Computed values

Al3InP2Sb2 (Cm) by PBEsol (remark: doubtful: the gap is so narrow that the bands may be inverted) → reciprocal of the direction-averaged inverse hole effective mass 0.185 m_0
BiCa2Na3O6 (Fddd), (001) slab, 14.9 Å film by LAK → electron affinity (EA) 2.3 eV
Pt3CoFe4 (I4/mmm), (100) slab, 7.5 Å film by r2SCAN → magnetization M 2.0 Bohr magnetons per atom
Sr2SeBr2 (R-3m) by HSE06+D3 → computed direct band gap 4.694 eV